First-principles data

At the r2SCAN+rVV10 level, a supported Mg cluster of 6 atoms on α-SiO2(101) (cristobalite) with 4.9 single SiOH/nm² (putative global minimum, unreacted with the surface) (remark: this method missed its lab check; may include a change of the surface itself) shows an E_b/n relative to isolated adatoms (positive = attractive) of 0.53 eV, an energy required to detach a single atom from the cluster onto the bare surface as an isolated adatom of 0.58 eV, a ΔE per atom relative to bulk metal of 1.09 eV, an average binding energy per atom of the supported cluster, free-atom reference (positive = bound) of 0.72 eV, a binding energy relative to separate adsorbed clusters of 4 and 2 atoms (positive if bound) of 1.05 eV and a binding energy relative to separate adsorbed clusters of 3 and 3 atoms (positive if bound) of 1.63 eV.
According to DFT (PBEsol), a 3-atom Mg cluster on bare WC(0001), ending in W (lowest form found, unreacted with the surface) (remark: the same calculation in r2SCAN+rVV10 missed its lab check; a much lower form may have been missed; the program warned about an electronic state; the heaped form may be barely stable, or a saddle) has an E_b/n relative to isolated adatoms (positive = attractive) of 0.19 eV, an energy required to detach a single atom from the cluster onto the bare surface as an isolated adatom of 0.32 eV, a ΔE per atom relative to bulk metal of -0.30 eV and an average binding energy per atom of the supported cluster, free-atom reference (positive = bound) of 2.01 eV.
According to DFT (PBEsol), Ir_5 supported on CH3-passivated Si(111), every top-layer Si atom capped by a single CH3 (putative global minimum, unreacted with the surface) (remark: the same calculation in r2SCAN+rVV10 missed its lab check; may include a change of the surface itself; an atom lies within the surface; a much lower form counts as reacted only by a slightly stretched bond; includes the cost of raising sunken adatoms to the surface; rests on an intact structure that is metastable against reacting with the surface) has an E_b/n relative to isolated adatoms (positive = attractive) of -2.07 eV and an energy required to detach a single atom from the cluster onto the bare surface as an isolated adatom of -1.11 eV.
At the DFT (PBEsol) level, a 3-atom Sn cluster on monolayer MoSe2 (lowest form found, unreacted with the surface) (remark: the same calculation in r2SCAN+rVV10 missed its lab check) shows an E_b/n relative to isolated adatoms (positive = attractive) of 1.30 eV and an energy required to detach a single atom from the cluster onto the bare surface as an isolated adatom of 2.01 eV.